Calculated properties

crystal & symmetry & case & lab value & method & remark & result \\
\hline
elementary step CH3CHCH2* → CH3CHCH* + H* at the Al/Ni-terminated (110) surface of NiAl & - & - & - & harmonic transition-state theory on RPBE//rev-vdW-DF2 & - & lg(k_rev/s⁻¹) at 300 °C, site-normalised, unit coverages 7.3; log10 of the probability of reaction per surface impingement from the gas at 300 °C -14.9 \\
unsupported 6-cation-layer (111) slab cleaved from ferroelectric o-HfO2 (Pca21) & - & polar axis ∥ c, adsorbate-free & - & r²SCAN+rVV10 & not checked against measurements; includes the effect of the field from its faces' net charge & excess stress per surface in the direction of the 7.11 Å cell edge (positive values tensile) 2.92 N/m; excess in-plane normal force per unit width per face perpendicular to the 7.11 Å cell edge (positive in tension) 3.00 N/m; magnitude of the excess stress σxy per face (x along the 7.11 Å cell edge) 0.11 N/m \\
diffusion of the Ni self-interstitial along the coincidence interface of Si-terminated NiSi2(111) with Si-terminated 3C-SiC(111) & - & 9:13 supercell match, relative rotation 13.9°, with the strain (2.9% and 2.9%) applied to SiC & - & GGA-PBEsol & the same calculation in r2SCAN missed its lab check; an idealized interface; the defect's lowest form includes an antisite, and might come apart & migration energy along [-101] 2.14 eV; migration energy along [1-21] 2.14 eV \\
CaSn3 & Pm-3m & - & a = 4.742 Å (ordered Cu3Au type) & r²SCAN & the lattice has imaginary phonons at 295 K in one or more functionals & length of lattice vector a 4.739 Å \\
amorphous phase of InGaZnO4 (270 K/ps quench) & - & In atom (bonded to 5 O; 3.89 Å from the defect) at an O vacancy (charge 0; the missing O was bonded to 2 In, 1 Ga and 1 Zn; nearest metals Ga at 1.6 Å, In at 1.9 Å, Zn at 2.0 Å, In at 2.3 Å and In at 3.6 Å) & - & HSE06 on r²SCAN geometries & such values missed their lab check, which had only other elements; a learned potential made the glass; the sign means little, as η is near 1 & indium-115 quadrupolar coupling C_Q -181 MHz \\
L11 AgSbTe2 & - & r2SCAN-optimized geometry & - & HSE06 & without dispersion, so weakly bound layers or chains may lie too far apart; the lattice has imaginary phonons at 295 K in one or more functionals & (ρ₀λ)_a, constant mean free path 137 ×10⁻¹⁶ Ω m²; c-axis ρ₀λ figure of merit in the constant-mean-free-path approximation 139 ×10⁻¹⁶ Ω m²; ρ·λ (constant-MFP model, with ρ taken as 3/Tr σ) 137 ×10⁻¹⁶ Ω m² \\
perovskite-type SrHfO3 co-doped on the Hf sublattice with 1 Y and 1 Ta per 8 formula units & - & lowest-energy configuration found, zero stress, space group P-1, pseudocubic axes with a ≤ b ≤ c & - & LDA & not checked against measurements & length of lattice vector a 4.039 Å; unit-cell dimension b 4.048 Å; c-axis length 4.054 Å; volume per formula unit 66.26 Å^3; mean bridging-anion bond angle between neighbouring octahedra 154.7 °; max(abs(α − 90°), abs(β − 90°), abs(γ − 90°)) 0.6 ° \\
elementary step SiH2* → SiH* + H* at the Ni/Si-terminated (111) surface of NiSi & - & - & - & optB88-vdW//rev-vdW-DF2 & not checked against measurements & surface reaction energy ΔE, each adsorbate in its own cell -0.81 eV \\
bare Cu(111) surface & - & C atom (bonded to 2 N, and to Cu of the surface) of intact adsorbed 1,3-dimethylimidazol-2-ylidene, at a coverage of 1.14/nm² & - & RPBE ΔSCF on r²SCAN+rVV10 geometries & not checked against measurements & core-level C 1s binding-energy shift (relative to C bonded to 2 N in gaseous IMe, after adding the adsorbate-free surface's work function) 0.32 eV \\
dissociative electron attachment to gas-phase C2H5I yielding H⁻ and CH3CHI & - & parent molecule: iodoethane & - & B2GP-PLYP-D3(BJ)//ωB97X-D3(BJ) & not checked against measurements & thermodynamic energy threshold E_thr at 0 K 3.59 eV \\
pristine W(110) & - & reaction Ru(tmm)(CO)3 → Ru(CO)3* + tmm* (Ru(tmm)(CO)3 = tricarbonyl(trimethylenemethane)ruthenium), 1.13 nm² periodic slab, gas held at 10 Pa & - & transition-state theory on rev-vdW-DF2//r²SCAN+rVV10 & this method missed its lab check on sticking probabilities; a higher saddle may lie on the way; the adsorbed molecule has a nearly broken bond; the product can fall back, so it assumes a further step that takes 1 s; with estimated vibrations & log10 of the net turnover frequency in s⁻¹ at 150 °C, neglecting competing reactions 2.1; log10 of the net turnover frequency in s⁻¹ at 250 °C, neglecting competing reactions 2.6; log10 of the net turnover frequency in s⁻¹ at 350 °C, neglecting competing reactions 2.2; log10 of the net turnover frequency in s⁻¹ at 450 °C, neglecting competing reactions 1.9 \\
LiNbO3-type LiTaO3 & - & Ru substituting for Ta & - & HSE06 & - & r_min(Ru–O), charge state q = +3 1.73 Å; displacement of Ru from the lattice site in charge state +3 0.06 Å; r_min(Ru–O), charge state q = +2 1.72 Å; displacement of Ru from the lattice site in charge state +2 0.04 Å; r_min(Ru–O), charge state q = +1 1.79 Å; displacement of Ru from the lattice site in charge state +1 0.03 Å \\
otherwise adsorbate-free GaN(11-20) surface & - & reaction NH2* → NH* + H* (decomposition of an adsorbed fragment; the group's H moves to a surface N atom that is three or more bonds from its site, and its N atom bonds to a surface Ga atom that is two bonds from its site) at two bonded surface atoms (Ga-NH2 and N-H), surface supercell of 1.14 nm² & - & rev-vdW-DF2//r²SCAN+rVV10 & r2SCAN+rVV10 missed its lab check on barriers & activation energy barrier (Ea) 1.60 eV; barrier for the reverse reaction 0.07 eV \\
vitreous Si4O5N2 & - & one triplet O2 molecule, at one cell's bottleneck, in a ring of 6 Si, 3 N and 3 O atoms, centred 1.85 Å from the nearest atom of the undisturbed glass, closest contact O to O 2.47 Å, at the transition state & - & r²SCAN+rVV10 & a learned potential made the glass; the search can miss sites where the gas takes an electron or reacts & Bader charge q_mol of the molecule -0.09 e; integrated spin density on the molecule divided by the free-molecule value 0.96; bond distance within the molecule 1.225 Å; greatest distance moved by any atom of the glass 0.62 Å; glass-network distortion energy ΔE_dist 0.41 eV \\
gaseous TiCl3(OH)⁺ & - & doublet, cation of: trichloro(hydroxo)titanium & - & ωB97X-D3(BJ) & - & shortest distance from the central titanium atom to a ligand chlorine atom 2.113 Å; largest Ti–Cl separation between centre and ligand 2.256 Å; d(Ti–O) 1.703 Å; smallest Cl–Ti–Cl bond angle 72 °; maximum Cl-Ti-Cl angle 116 °; Cl–Ti–O valence angle 115 ° \\
Rh self-interstitial diffusion along a grain boundary in CsCl-type RhAl (Σ3 symmetric tilt, plane (111), axis [1-10]) & - & - & - & GGA-PBEsol & not checked against measurements; the defect's lowest form includes an antisite, and might come apart & migration energy along [1-10] 0.97 eV; migration energy along [11-2] 0.97 eV; minimum migration barrier over directions, relative to the bulk value 0.44 eV; migration barrier in the easiest direction minus the bulk's, plus the segregation energy -5.08 eV \\
Ta2C & #164 & Ru diffusion via vacancies, Ta-site substitutional–vacancy pair, vacancy also on the Ta site & - & PBEsol on r²SCAN geometries & the same calculation in r2SCAN missed its lab check; a structure wasn't relaxed in its final electronic state & extrinsic diffusion activation energy (fixed vacancy concentration) 2.52 eV \\
gaseous Mo(acac) & - & name: (acetylacetonato)molybdenum & - & ωB97M-V without VV10//ωB97X-D3(BJ) & a ground state's spin is unsure & dipole moment 3.16 D \\
N_O in amorphous In-Ga-Zn-O (In:Ga:Zn = 1:3:2) & - & O site, d(O–Ga) = 1.82, 1.83 Å and d(O–Zn) = 1.99 Å in the pristine structure, EF = E_CBM, chemical potentials from ½N2 and ½O2 & - & DD-PBE0 & a learned potential made the glass; not checked against measurements, and a related check on crystals missed; one site in one model & E_form, charge state +1 6.52 eV; E_form, charge state -1 3.06 eV \\
hydroxylated monoclinic ZrO2(-111), with 4.5 bridging OH per nm², carrying the product of O-H* + Ru(tmm)(CO)3 → O-Ru(CO)3(tmm·H)* & - & reaction Ru(CO)3(tmm·H)* + H2 → RuH(CO)3(tmm·H)* + H* (with that H on an atom that held the fragment), supercell area of 1.33 nm² & - & r²SCAN+rVV10 & the reference surface relaxed to a lower form; the surface rearranged as it relaxed & d(H–O) of the new bond in the product 0.97 Å; d(Ru–H) of the new bond in the product 1.63 Å \\
HfO2/SiO2 on Si0.75Ge0.25(001) strained to Si & - & O atom (bonded to 1 Si at 1.61 Å and 1 Sb at 1.96 Å with an angle of 151°; bonded to the added Sb; 0.1 Å into the amorphous SiO2 from the Si0.75Ge0.25/SiO2 interface at the channel's lower face) at a Si dangling bond (backed by two Ge and one O) with Sb in place of the Si (charge 0; at the Si0.75Ge0.25/SiO2 interface at the channel's lower face) in a stack & - & r²SCAN ΔSCF on HSE06 geometries & atoms' shifts narrowly missed their lab check; one small model of the interface; the alloy is an ordered stand-in & change in the same atom's O 1s binding energy on introducing the defect -0.85 eV \\
Br-covered Si(100) at 3.4 Br atoms/nm², starting from the clean p(2×2) buckled-dimer surface & - & cell area 1.18 nm² & - & r²SCAN+rVV10 & from a provisional projection & ICOHP(Br-Si), mean for added Br bonded to 1 Si -6.36 eV; mean ICOBI per Br–Si bond, added Br with 1 Si neighbors 0.93 \\
amorphous In-Ga-Zn oxide (In:Ga:Zn = 2:2:1) & - & Ga atom (neighbours O at 1.79, 1.87, 1.88 and 2.00 Å; nearest metal Ga at 2.84 Å; 3.25 Å from the defect) at interstitial H (charge +1; as a hydroxyl; nearest metals Ga at 2.3 Å, Zn at 2.5 Å, Zn at 2.9 Å, In at 3.0 Å and In at 3.1 Å) & - & HSE06 ΔSCF on r²SCAN geometries & not checked against measurements; a learned potential made the glass; without the cell's charged background, about 0.2 eV higher per unit of positive charge & Ga 2p binding energy relative to the average for gallium in the defect-free film 0.19 eV \\
SiGe & #216 & Ge knock-on, PKA coordinated by 4 Si, 144-atom supercell, 0 K, recoil direction [0.32 -0.48 1], 26° from the direction to a bonded neighbor, impact parameter 1.1 Å with the Si atom 2.2 Å ahead, single trajectory, PKA energy 17.2 eV & - & r²SCAN molecular dynamics & - & final number of germanium vacancies (V_Ge) 0.00; final number of silicon vacancies (V_Si) 1; residual misplaced atom count (interstitial, shifted or anti-site) 1; like-atom replacement count 0.00; final PKA distance d_final from its starting site 0.3 Å \\